Simulation summary

| crystal | symmetry | functional | remark | heat of formation [eV atom⁻¹] |
|---|---|---|---|---|
| Pb2CuO4 | I4/mmm | r²SCAN | - | -0.83 |
| Ti3Ir2Pd | P4/mmm | r2SCAN-L | doubtful: it includes the strain energy of another functional's geometry | -0.75 |
| TaMoRhPt | Pmmm | PBEsol | - | -0.49 |
| ScAl3Ga2N6 | P3m1 | BLYP | doubtful: it includes the strain energy of another functional's geometry | -1.14 |
| Sn2Pb2SSe2Te | Pmm2 | LDA | doubtful: it includes the strain energy of another functional's geometry | -0.39 |
| Sc2C | P63/mmc | LDA | - | -0.45 |
| ZrNbGa4 | F-43m | PET-MAD-S 1.6 (machine-learned potential) | - | -0.38 |
| Mn2InGa | P4/mmm | rev-vdW-DF2 | - | 0.09 |